First-principles data

r²SCAN gives orthorhombic La2AlSi [Amm2] a lattice constant a of 4.137 Å, a unit-cell parameter b of 4.607 Å and a unit-cell edge length c of 11.61 Å. r²SCAN predicts that Sr3ScIn12 [P4/mmm] has a lattice constant a of 4.759 Å and a unit-cell edge length c of 18.85 Å. r²SCAN predicts that tetragonal Y2Sc3In3N8 [P-4m2] has a lattice constant a of 4.676 Å and a unit-cell edge length c of 9.314 Å. r²SCAN predicts that Pt on the Ti site (Pt_Ti) in C54 TiSi2 (1 out of 12) has a lattice constant a of 4.753 Å, a unit-cell parameter b of 8.260 Å, a unit-cell edge length c of 8.524 Å, a mean dopant-site bond length (CN = 10) of 2.740 Å and a ΔV/V (per-atom volumes) of -0.091 %. r²SCAN predicts that Se substituting for P (site 4 of 6) in In6AlP6As [P1] (1 in 12) has a lattice constant a of 4.190 Å, a unit-cell parameter b of 7.221 Å, a unit-cell edge length c of 12.50 Å, a mean dopant-site bond length (CN = 4) of 2.675 Å and a ΔV/V (per-atom volumes) of 1.936 %. r²SCAN gives Se on the Ge site (Se_Ge) in rutile GeO2 [P42/mnm] (1 out of 16) a lattice constant a of 4.430 Å, a unit-cell edge length c of 2.890 Å, a mean dopant-site bond length (CN = 6) of 1.995 Å and a ΔV/V (per-atom volumes) of 1.619 %. PBEsol predicts that orthorhombic La2Au4AgGa3 [C222] has a lattice constant a of 6.252 Å, a unit-cell parameter b of 19.08 Å and a unit-cell edge length c of 10.42 Å. r²SCAN gives Cu on the Ir site (Cu_Ir) (4-fold site) in tetragonal Mg2MnIr5B2 [P4/mbm] (1 out of 20) (remark: not the ground state) a lattice constant a of 9.400 Å, a unit-cell edge length c of 2.928 Å, a mean dopant-site bond length (CN = 4) of 2.260 Å and a ΔV/V (per-atom volumes) of -0.038 %. r2SCAN+rVV10 gives Cs on the Tl site (Cs_Tl) (4-fold site) in monoclinic Tl4ZrS4 [C2/m] (1 out of 12) a lattice constant a of 14.11 Å, a unit-cell parameter b of 3.852 Å, a unit-cell edge length c of 10.64 Å, a mean dopant-site bond length (CN = 4) of 3.306 Å and a ΔV/V (per-atom volumes) of 3.164 %. r²SCAN gives a 2D form of LiSnBr3 a lattice constant a of 4.299 Å, a unit-cell parameter b of 6.713 Å and a vertical distance between the top and bottom atoms of 8.318 Å. r²SCAN predicts that Zn on the Ga site (Zn_Ga) in rhombohedral Sc4Au2CuGa [R-3m] (1 out of 4) has a lattice constant a of 4.728 Å, a unit-cell edge length c of 23.15 Å, a mean dopant-site bond length (CN = 14) of 3.079 Å and a ΔV/V (per-atom volumes) of -0.185 %. r²SCAN gives Re on the Ti site (Re_Ti) in L21 TiCu2Al (1 out of 8) a lattice constant a of 5.971 Å, a mean dopant-site bond length (CN = 8) of 2.631 Å and a ΔV/V (per-atom volumes) of -0.486 %.